First-principles data

MoO3 (P31m) by G0W0 from r2SCAN => theoretical difference between the direct and fundamental G0W0 band gaps without excitonic effects 0.38 eV
CaTi2O5 (Cmcm, No. 63) by G0W0 from r2SCAN => theoretical difference between the direct and fundamental G0W0 band gaps without excitonic effects 0.07 eV
BaPdP2O7 (Pnma, No. 62) by G0W0 from r2SCAN => theoretical difference between the direct and fundamental G0W0 band gaps without excitonic effects 0.02 eV
GeNbCl5F3 (P-1) by G0W0 from r2SCAN => theoretical difference between the direct and fundamental G0W0 band gaps without excitonic effects 0.06 eV
CaLu2O4 (Pnma) by G0W0 from r2SCAN => theoretical difference between the direct and fundamental G0W0 band gaps without excitonic effects 0.00 eV
KAuS (Pnma, No. 62) by G0W0 from r2SCAN => theoretical difference between the direct and fundamental G0W0 band gaps without excitonic effects 0.14 eV